According to PBEsol, MgCdZnTe3 (Imm2) (remark: doubtful) has a total (electronic + ionic) dielectric constant of 10. According to PBEsol, MgZn4S4Se (Imm2) has a total (electronic + ionic) dielectric constant of 9. According to r²SCAN, Ra2ZrSnO6 (Fm-3m) (+1% biaxial strain in the (001) plane) has a total (electronic + ionic) dielectric constant of 24. At the r²SCAN level, CdZn7Se2Te6 (Pmm2) (+0.8% biaxial strain in the (010) plane) shows a total (electronic + ionic) dielectric constant of 11. At the PBEsol level, CdMg4S4Se (I-4m2) (-1.5% biaxial strain in the (110) plane) shows a total (electronic + ionic) dielectric constant of 7. At the PBEsol level, Li3SbSe2Te2 (Cmm2) (remark: doubtful) shows a total (electronic + ionic) dielectric constant of 6. At the r²SCAN level, KNaZnTe2 (I-4m2) shows a total (electronic + ionic) dielectric constant of 19. At the PBEsol level, B5P2AsSb2 (R3m) (remark: doubtful) shows a total (electronic + ionic) dielectric constant of 11.